{"formula": "monoclinic HfO2", "sg": "P21/c, monoclinic", "xc": "HSE06 hybrid DFT", "calculated Eg [eV]": 5.70, "experiment": "band gap 6.0 eV (monoclinic, approximate)"}
{"formula": "Zr3SSe3Te2", "sg": "P3m1, trigonal", "case": "(0001) biaxial strain, ε = -1.2%", "xc": "rev-vdW-DF2", "near-Fermi-level density of states (DOS, window half-width ≈ 0.2 eV) [states/eV per atom]": 0.265, "E_strained − E_unstrained [meV atom⁻¹]": 2.660, "average in-plane stress (tensile positive) [GPa]": -1.197}
{"formula": "Ta2O5", "sg": "C2/m, monoclinic", "case": "at 12 GPa", "xc": "r2SCAN meta-GGA", "remark": "doubtful: two programs disagree under PBEsol", "reflectance (589 nm) [%]": 15.96, "extinction coefficient k at 193 nm": 1.123}
{"formula": "YNi3B2", "sg": "P6/mmm", "xc": "r2SCAN meta-GGA", "near-Fermi-level density of states (DOS, window half-width ≈ 0.2 eV) [states/eV per atom]": 0.572, "modulus of rigidity (Hill average) [GPa]": 96.23, "E_Hill [GPa]": 248.8, "second-order elastic constant C11 [GPa]": 309.2, "second-order elastic constant C12 [GPa]": 132.0, "second-order elastic constant C13 [GPa]": 154.8}